HSE06 with independent particles run on ZnAlSbTe (R3m), wavelength: 234 finished: absorption coefficient at 234 nm on HSE06's bands = 145.88 per μm, electronic permittivity by independent particles on HSE06's bands = 8.19